| crystal | space group | method | shear modulus of elasticity [GPa] | E [GPa] |
|---|---|---|---|---|
| Ta2Mo4C3N3 | Pmm2 | r²SCAN | 264 | 639 |
| LiHf2ZrN4 | P4/mmm | r²SCAN | 187 | 450 |
| hexagonal Ga4Zn2Ba3 | P-62m | r²SCAN | 21 | 53 |
| trigonal Ni2BaF6 | P-31m | r2SCAN+U | 24 | 64 |
| Na5CuSb2 | R-3m | r²SCAN | 8 | 21 |
| trigonal MgLiNa2B6C6 | P312 | GGA-PBEsol | 79 | 199 |
| orthorhombic BaNaBr3 | Pnma | r²SCAN | 12 | 32 |
| tetragonal AuAgK4 | I422 | GGA-PBEsol | 6 | 17 |